r2SCAN+D3(BJ)-ATM gives Si at the Ge position (site 2 of 3) in calcium metagermanate wollastonite (No. 2) (1/6 substitution) a substitutional energy of -3.77 eV. SevenNet-0+D3(BJ) (machine-learned potential) predicts that a neutral Te-on-Sb antisite defect (site 2 of 5) in ScSb5Se3Te6 (No. 1) (vs. pure elements, 30 atoms/cell) has an E_f of 0.52 eV. GAM gives the (0001) surface of TiGe2 (P6222) (11.3 Å film) an electron work function of 3.85 eV. r2SCAN meta-GGA gives the tin monoarsenide (100) surface (No. 107) (t_film = 7.9 Å) an avg. NN distance rNN of 2.665 Å, an extent of the slab's atomic coordinates along the surface normal of 5.772 Å and a smallest interatomic separation of 2.652 Å.